crystal	symmetry	system	theory	remark	result
Hf3Co4Si4	Immm	neutral Si-on-Co antisite, 33-atom cell	HISS	-	average DOS within approximately ±0.4 eV of the Fermi level 0.287 states/eV per atom
orthorhombic intermetallic Co2NiCu5	Pmm2	neutral Co-on-Cu antisite (site 4 of 5), supercell size: 32 atoms	r2SCAN+rVV10	-	average DOS within approximately ±0.4 eV of the Fermi level 0.610 states/eV per atom; spin polarisation near the Fermi level -46.77 %; net spin magnetic moment per cell 17.34 μ_B; highest spin moment of any atom 1.947 μ_B
MgVRuCo	F-43m	-	v2-sregTM	doubtful: the average over energy may be far from the value at the Fermi level itself, and can even change the other way	average DOS within approximately ±0.4 eV of the Fermi level 0.482 states/eV per atom
tetragonal intermetallic Nb14WMn	P4/mmm	neutral missing Nb atom (site 2 of 5), supercell size: 32 atoms	PBEsol	-	average DOS within approximately ±0.4 eV of the Fermi level 1.152 states/eV per atom
rhombohedral PtAgF6 (platinum silver fluoride)	R-3	S substituting for F, on 1 of 24 sublattice sites	r2SCAN	-	average DOS within approximately ±0.4 eV of the Fermi level 0.606 states/eV per atom
tetragonal Ca2Pt7GaP3 (calcium platinum gallium phosphide)	I-4m2	neutral O interstitial defect, supercell size: 26 atoms	r2SCAN+D3(BJ)-ATM	-	average DOS within approximately ±0.4 eV of the Fermi level 0.318 states/eV per atom
cubic Ca2CoWO6 (calcium cobalt tungsten oxide)	Fm-3m	-	r2SCAN	-	average DOS within approximately ±0.4 eV of the Fermi level 0.297 states/eV per atom; spin polarisation near the Fermi level -99.35 %; highest spin moment of any atom 2.717 μ_B
tetragonal intermetallic Mg6IrZn	I4/mmm	Cu substituting for Zn, on 1 of 9 sublattice sites	r2SCAN	-	average DOS within approximately ±0.4 eV of the Fermi level 0.293 states/eV per atom
orthorhombic intermetallic Ba2Pd3Ga4Sn	C222	neutral missing Ga atom (site 1 of 3), supercell size: 30 atoms	r2SCAN+SOC	-	average DOS within approximately ±0.4 eV of the Fermi level 0.488 states/eV per atom
hexagonal Cr5BSi3	P6_3/mcm	-	BEEF-vdW	-	average DOS within approximately ±0.4 eV of the Fermi level 0.913 states/eV per atom; spin polarisation near the Fermi level -4.07 %; highest spin moment of any atom 0.618 μ_B
ScPd6Sb	P4/mmm	neutral O interstitial, 32-atom cell	HSE06	-	average DOS within approximately ±0.4 eV of the Fermi level 0.292 states/eV per atom
hexagonal intermetallic Cu6GaSn	P-6m2	-	LDA	-	average DOS within approximately ±0.4 eV of the Fermi level 0.290 states/eV per atom
hexagonal Zr3C2Si	P6_3/mmc	Ge substituting for Si, on 1 of 8 sublattice sites	PBEsol	-	average DOS within approximately ±0.4 eV of the Fermi level 0.283 states/eV per atom
hexagonal intermetallic RhZn2Ga	P6_3/mmc	neutral C interstitial defect, supercell size: 32 atoms	PBEsol	-	average DOS within approximately ±0.4 eV of the Fermi level 0.295 states/eV per atom
hexagonal EuCuSb (europium copper antimonide)	P6_3/mmc	neutral Sb interstitial, supercell size: 24 atoms	PBEsol	doubtful: the average over energy may be far from the value at the Fermi level itself, and can even change the other way	average DOS within approximately ±0.4 eV of the Fermi level 2.302 states/eV per atom; spin polarisation near the Fermi level 91.70 %
orthorhombic Nb5Si3 (pentaniobium trisilicide)	Fmmm	Pb substituting for Nb (4-fold site), on 1 of 20 sublattice sites	PBEsol	-	average DOS within approximately ±0.4 eV of the Fermi level 0.464 states/eV per atom
tetragonal intermetallic Zr5Ag	P4/mmm	-	LDA	-	average DOS within approximately ±0.4 eV of the Fermi level 1.114 states/eV per atom
Ba3NiSb2O9	P-3m1	-	PBEsol	-	average DOS within approximately ±0.4 eV of the Fermi level 0.271 states/eV per atom; spin polarisation near the Fermi level -69.00 %; highest spin moment of any atom 1.572 μ_B
monoclinic LaPtGe3 (lanthanum platinum germanide)	P2/m	Al substituting for Ge (site 2 of 3), doped with 16.7% aluminum	r2SCAN	-	average DOS within approximately ±0.4 eV of the Fermi level 0.363 states/eV per atom
BaLaCuO4	Fmm2	-	mBEEF	-	average DOS within approximately ±0.4 eV of the Fermi level 0.264 states/eV per atom
cubic intermetallic Nb3Au	Pm-3n	vanadium substituting for Nb, doped with 8.33% vanadium	r2SCAN+D3(BJ)	-	average DOS within approximately ±0.4 eV of the Fermi level 1.044 states/eV per atom; spin polarisation near the Fermi level 8.85 %; net spin magnetic moment per cell 3.82 μ_B; highest spin moment of any atom 1.621 μ_B
TlInSb4	P6/mmm	neutral Sb-on-Tl antisite, 36-atom cell	PBEsol	-	average DOS within approximately ±0.4 eV of the Fermi level 0.521 states/eV per atom
tetragonal intermetallic Ca2Ir4ZnGa3	P-4m2	-	LDA	-	average DOS within approximately ±0.4 eV of the Fermi level 0.408 states/eV per atom
rhombohedral intermetallic Mg4Rh2PtAu	R-3m	neutral missing Pt atom, supercell size: 32 atoms	PBEsol	-	average DOS within approximately ±0.4 eV of the Fermi level 0.286 states/eV per atom